{"formula": "the third transition state in the aqueous cleavage of the Si-Si bond of Si(SiH3)(OH)2-SiH3 (a cluster model of silicon) by F⁻ with NH4⁺", "case": "3 further explicit waters, etchant at 1 mol/L, its parts already together, associative path; at this point: H transfer", "xc": "ωB97M-V/SMD//B3LYP-D4", "intrinsic atomic orbital charge on the central Si [e]": 1.57, "intrinsic atomic orbital charge on the leaving Si [e]": -0.08}
{"formula": "CaNi2Si", "sg": "P63/mmc", "xc": "TASK", "remark": "not checked against measurements", "Fermi surface area summed over both spins [Å⁻²]": 30.9, "mean Fermi velocity [×10⁵ m/s]": 6.79, "density of states at the Fermi level [states/(eV atom)]": 0.504}
{"formula": "monoclinic HfO2", "sg": "P21/c", "case": "Ti on Hf's site next to interstitial H, charge 0, spin 1/2, about C1 symmetry, nucleus: Hf with 7 O at 2.06 to 2.25 Å, 3.32 Å from the atom with the most spin", "xc": "DD-PBE0 on HSE06 geometries", "remark": "hardly checked against measurements for such a metal; the isotropic part lacks core polarization", "isotropic ¹⁷⁷Hf hyperfine coupling a [MHz]": 9.62, "axial ¹⁷⁷Hf hyperfine coupling b (A∥ = a + 2b) [MHz]": -0.23}
{"formula": "polar Pca2₁ phase of Hf0.5Zr0.5O2 with 6.25 cat.% Ga and compensating vacancies on 1.56% of O sites", "case": "(001) layer biaxially strained by +1%, one Hf15Zr15Ga2O63 quasirandom cell, no configurational averaging", "xc": "r2SCAN+rVV10", "effective coordination number of O": 3.3, "mean bond length of O [Å]": 2.126}
{"formula": "parallel-aligned MoS2 bilayer undergoing in-plane interlayer translation from AbA BcB to AbA CaC registry", "case": "-1% in-plane biaxial strain, sites labeled bottom to top, uppercase for anions and lowercase for cations", "xc": "r2SCAN+rVV10", "remark": "this method missed its lab check", "width of a shear domain wall (Frenkel-Kontorova model) [nm]": 4.29}
{"formula": "aqueous reaction with reactants H2O2 and SiH2(OH)(SiH2OH) and products H2O and SiH2(OH)(OSiH2OH)", "case": "1 M undissociated species in pure water, implicit solvent only", "xc": "r2SCAN-D4/SMD//B3LYP-D4", "remark": "checked against only a few measurements", "Gibbs energy of reaction at 25 °C [kJ/mol]": -560.0}
{"formula": "ZnO", "case": "V_Zn, charge 0, spin 1, about Cs symmetry, nucleus: O with 3 Zn at 1.89 to 1.90 Å, 3.52 Å from the atom with the most spin", "xc": "r2SCAN on HSE06 geometries", "quadrupole coupling eQVzz/h of ¹⁷O [MHz]": 3.48, "net spin on the atom (in its Voronoi cell) [electrons]": 0.073}
{"formula": "reaction cyclo[CH(SiI2)CHCHCHCH]* → cyclo[CH(SiI)CHCHCHCH]* + I* on Si-terminated TiSi(210) (axes b < c < a)", "xc": "harmonic transition-state theory on RPBE//rev-vdW-DF2", "log10 of the forward rate constant in s⁻¹ (200 °C)": 12.1, "log10 of the forward rate constant in s⁻¹ (300 °C)": 12.1, "log10 of the forward rate constant in s⁻¹ (400 °C)": 12.2, "log10 of the backward rate constant in s⁻¹ (300 °C, per site at unit coverages)": 8.3}
{"formula": "B substituting for Si at the coincidence interface of C54 TiSi2(001) with Ta-terminated WC-type TaN(0001)", "case": "substituting on the most open Si site, one solute atom per 1.38 nm², matched at 7:19 surface cells, rotated by 4.2°, TaN strained by -1.2% and -1.8%, with a the shortest axis and c the longest", "xc": "r²SCAN", "remark": "not checked against measurements; an idealized interface, with no sites tried inside the TaN; the host has moments that may be an artifact; the solute relaxes over 1 Å off that site", "segregation energy from a substitutional site in bulk TiSi2 (negative if bound) [eV]": -0.42}
{"formula": "gas-phase dissociative electron attachment e⁻ + TiCp(OMe)2 → TiCp(OMe) + OCH3⁻", "xc": "B2GP-PLYP-D3(BJ)//ωB97X-D3(BJ)", "remark": "not checked against measurements", "thermochemical threshold energy at 0 K [eV]": 2.98}
{"formula": "wurtzite AlN", "sg": "P63mc", "case": "interstitial Li, charge +1, no free-carrier scattering, 1e20 defects/cm³, averaged over directions", "xc": "r2SCAN + T-matrix and Boltzmann transport", "remark": "this method missed its lab check on dopants that give free carriers; the defect's scattering is probably a little low", "lattice thermal conductivity at 200 K [W/(m K)]": 439, "lattice thermal conductivity at 400 K [W/(m K)]": 170, "lattice thermal conductivity at 600 K [W/(m K)]": 109}
{"formula": "non-crystalline In-Ga oxide of metal composition In:Ga = 3:1", "case": "O atom (bonded to 2 In and 1 Ga; 2.80 Å from the defect) at an O vacancy holding two H (charge 0; as two H on metals; the missing O was bonded to 1 In and 2 Ga; nearest metals Ga at 1.8 Å, In at 2.2 Å, Ga at 2.5 Å, Ga at 2.9 Å and Ga at 3.5 Å)", "xc": "r²SCAN", "remark": "not checked against measurements; a learned potential made the glass; with the core hole its sign may differ", "initial-state O 1s binding-energy shift (relative to its element's mean in the defect-free film) [eV]": 0.05, "initial-state O 1s binding-energy shift (relative to the same atom without the defect) [eV]": 0.29}